LDA run on PdAu2Ag2Sb (P-4m2), +1.5% shear strain between [110] and [001] finished: avg. NN distance rNN = 2.693 Å, shortest Pd–X distance (X in the first shell) = 2.671 Å, maximum distance from Pd to its first-shell neighbors = 2.939 Å
PBE+D3(BJ) run on Ti4S7Se (Pm) finished: average volume per atom = 18.8 Å^3/atom
PBEsol run on zirconium titanium nitride ZrTi2N3 (I4/mmm) finished: formation enthalpy = -1.90 eV per atom
BLYP run on cobalt zinc oxide CoZnO2 (Cm), -2% biaxial strain in the (001) plane finished: net magnetization = 0.75 μB per atom
MACE-MPA-0 (machine-learned potential) run on Mo6IrPt intermetallic (Pm-3) finished: longitudinal wave velocity of the polycrystalline aggregate = 5.516 km s⁻¹, transverse acoustic velocity vT in polycrystalline form = 2.383 km s⁻¹, Debye temperature derived from elastic moduli = 321.5 K
PET-OMat-S (machine-learned potential) run on TaFeAl10 intermetallic (P312) finished: bulk elastic modulus = 111 GPa
rigid-ion Morse (force field) run on magnesium zinc oxide MgZn2O3 (Cm), +1% biaxial strain in the (010) plane finished: average volume per atom = 11.9 Å^3/atom
GFN1-xTB (tight binding) run on Si3Ge2Sn (P3m1), -2% uniaxial strain along [1-100] finished: strain energy = 2.851 meV per atom, axial stress under uniaxial loading (tensile positive) = -1.753 GPa
PBE run on Sc4RuZnGa2 intermetallic (R-3m), -1.5% uniaxial strain along [0001] finished: DOS within ~0.2 eV of EF = 0.477 states/eV per atom
PET-OMat-S (machine-learned potential) run on YScCo2Ga10 intermetallic (Pmmm) finished: Voigt–Reuss–Hill shear modulus = 48.14 GPa, modulus of elasticity (Hill average) = 121.3 GPa, ν_VRH = 0.260, longitudinal wave velocity of the polycrystalline aggregate = 4.727 km s⁻¹, transverse acoustic velocity vT in polycrystalline form = 2.691 km s⁻¹, Debye temperature derived from elastic moduli = 346.8 K
PBE run on spinel CdIn2O4 (Fd-3m) finished: lattice parameter along the a axis = 9.332 Å, density ρ = 6.638 g/cc, avg. NN distance rNN = 2.219 Å, shortest O–X distance (X in the first shell) = 2.217 Å, maximum distance from O to its first-shell neighbors = 2.234 Å; vs experiment: a = 9.167 Å (spinel), density = 6.92 g/cm³ (spinel, powder)
PBEsol run on Ga2Al3NP4 (Cm), -1.5% biaxial strain in the (100) plane finished: maximum distance from N to its first-shell neighbors = 2.036 Å, strain perpendicular to the (100) plane = 1.089 %